Simulation summary

Task: estimate the r2SCAN, against HSE06's band edges result for Mn_Ga in GaBe2CuS4 (space group I-42m).
Answer: donor energy level below the bottom of the conduction band 2.82 eV, EA − EV 1.10 eV and depth ΔE of the deepest defect level from the closer of Ec and Ev 1.10 eV

Q: What does a hydrogen-like model (on r2SCAN's band mass) give for interstitial Zn in ilmenite-type ZnGeO3 (space group R-3) (remark: a hydrogen-like estimate)?
A: The donor energy level below the bottom of the conduction band is 0.02 eV and the depth ΔE of the deepest defect level from the closer of Ec and Ev is 0.07 eV.

Task: estimate the r2SCAN, against HSE06's band edges result for Ti_Ta in M'-yttrium orthotantalate (space group P2/c).
Answer: donor energy level below the bottom of the conduction band 4.50 eV, EA − EV 1.18 eV and depth ΔE of the deepest defect level from the closer of Ec and Ev 1.18 eV

Q: What does r2SCAN, against HSE06's band edges give for Pd_Si in 2H-carborundum?
A: The donor energy level below the bottom of the conduction band is 2.12 eV, the EA − EV is 1.71 eV and the depth ΔE of the deepest defect level from the closer of Ec and Ev is 1.45 eV.

Task: estimate the r2SCAN, against HSE06's band edges result for Tl on Zr's site in Zr3N4 (space group Pnma).
Answer: donor energy level below the bottom of the conduction band 1.64 eV, EA − EV 0.34 eV and depth ΔE of the deepest defect level from the closer of Ec and Ev 0.34 eV

Q: What does r2SCAN, against HSE06's band edges give for Sr on Bi's site in Bi2Mo3O12 (space group P21/c)?
A: The donor energy level below the bottom of the conduction band is 3.20 eV, the EA − EV is 0.48 eV and the depth ΔE of the deepest defect level from the closer of Ec and Ev is 0.48 eV.

Q: What does r2SCAN, against HSE06's band edges give for Fe_Ge in ZnCdGe2P4 (space group I-4)?
A: The donor energy level below the bottom of the conduction band is 1.58 eV, the EA − EV is 0.65 eV and the depth ΔE of the deepest defect level from the closer of Ec and Ev is 0.65 eV.

Q: What does r2SCAN, against HSE06's band edges give for H_i in ordered Cd0.25Zn0.75S (space group P-43m)?
A: The donor energy level below the bottom of the conduction band is 0.78 eV, the depth ΔE of the deepest defect level from the closer of Ec and Ev is 0.78 eV, the EA − EV is 2.16 eV and the E_f(H_i⁺, EF = E_VBM) is 0.23 eV.

Task: estimate the r2SCAN, against HSE06's band edges result for Co_i in Mg2BaO3 (space group Immm).
Answer: donor energy level below the bottom of the conduction band 1.34 eV, EA − EV 4.40 eV and depth ΔE of the deepest defect level from the closer of Ec and Ev 1.42 eV

Task: estimate the r2SCAN+rVV10, against HSE06's band edges result for a vanadium-on-Sn substitution in SnPOF7 (space group Pbca).
Answer: donor energy level below the bottom of the conduction band 4.36 eV, EA − EV 6.00 eV, depth ΔE of the deepest defect level from the closer of Ec and Ev 2.67 eV, defect luminescence band maximum 3.27 eV and classical carrier capture barrier ΔEb 2.45 eV

Task: estimate the r2SCAN+rVV10, against HSE06's band edges result for O_i in CdI2-type silicon(IV) sulfide.
Answer: donor energy level below the bottom of the conduction band 2.02 eV and depth ΔE of the deepest defect level from the closer of Ec and Ev 0.20 eV

Task: estimate the r2SCAN+rVV10, against HSE06's band edges result for Fe_N in C5H4O2N4 (space group P-1).
Answer: donor energy level below the bottom of the conduction band 2.62 eV, EA − EV 2.85 eV and depth ΔE of the deepest defect level from the closer of Ec and Ev 0.53 eV

Task: estimate the r2SCAN, against HSE06's band edges result for Ga_i in Zr3Ca5F22 (space group P21212).
Answer: donor energy level below the bottom of the conduction band 1.50 eV, EA − EV 6.70 eV and depth ΔE of the deepest defect level from the closer of Ec and Ev 2.71 eV

Q: What does r2SCAN+rVV10, against HSE06's band edges give for F_i in Ga2Se5 (space group C2/m)?
A: The donor energy level below the bottom of the conduction band is 1.56 eV, the EA − EV is 0.29 eV and the depth ΔE of the deepest defect level from the closer of Ec and Ev is 0.29 eV.

Q: What does r2SCAN, against HSE06's band edges give for Fe_i in wurtzite-stannite MgCu2SiS4?
A: The donor energy level below the bottom of the conduction band is 1.40 eV, the EA − EV is 2.66 eV and the depth ΔE of the deepest defect level from the closer of Ec and Ev is 1.40 eV.

Task: estimate the r2SCAN, against HSE06's band edges result for Mn on Si's site in Zn2GeSiP4 (space group I-4).
Answer: donor energy level below the bottom of the conduction band 1.53 eV, EA − EV 0.89 eV and depth ΔE of the deepest defect level from the closer of Ec and Ev 0.89 eV

Q: What does r2SCAN, against HSE06's band edges give for O vacancy in MgMo2O7 (space group P21/c)?
A: The donor energy level below the bottom of the conduction band is 0.99 eV and the depth ΔE of the deepest defect level from the closer of Ec and Ev is 2.49 eV.

Task: estimate the r2SCAN, against HSE06's band edges result for Sc_Ti in cation-ordered orthorhombic zinc titanium nitride.
Answer: donor energy level below the bottom of the conduction band 3.04 eV, EA − EV 0.51 eV and depth ΔE of the deepest defect level from the closer of Ec and Ev 0.51 eV

Q: What does r2SCAN, against HSE06's band edges give for Si_Bi in WBi14O24 (space group P1)?
A: The donor energy level below the bottom of the conduction band is 0.81 eV and the depth ΔE of the deepest defect level from the closer of Ec and Ev is 0.81 eV.

Task: estimate the r2SCAN, against HSE06's band edges result for Cr_Zr in MgZrO3 (magnesium zirconium trioxide) (space group R3c).
Answer: donor energy level below the bottom of the conduction band 4.37 eV, EA − EV 2.63 eV and depth ΔE of the deepest defect level from the closer of Ec and Ev 2.63 eV

Task: estimate the r2SCAN, against HSE06's band edges result for Mo_Cu in Cu2GeTeS2 (space group Imm2).
Answer: donor energy level below the bottom of the conduction band 0.24 eV, depth ΔE of the deepest defect level from the closer of Ec and Ev 0.24 eV and defect luminescence band maximum 0.64 eV

Task: estimate the r2SCAN, against HSE06's band edges result for Co_Te in V4Sr7Te12O41 (space group P-1).
Answer: donor energy level below the bottom of the conduction band 2.18 eV, EA − EV 1.82 eV and depth ΔE of the deepest defect level from the closer of Ec and Ev 1.82 eV

Q: What does a hydrogen-like model (on r2SCAN's band mass) give for Cu_i in monoclinic palladium diselenide (remark: a hydrogen-like estimate)?
A: The donor energy level below the bottom of the conduction band is 0.01 eV and the depth ΔE of the deepest defect level from the closer of Ec and Ev is 0.01 eV.

Q: What does r2SCAN, against HSE06's band edges give for Mn_i in B4C (tetraboron carbide) (space group Cm)?
A: The donor energy level below the bottom of the conduction band is 1.97 eV, the EA − EV is 2.84 eV and the depth ΔE of the deepest defect level from the closer of Ec and Ev is 1.83 eV.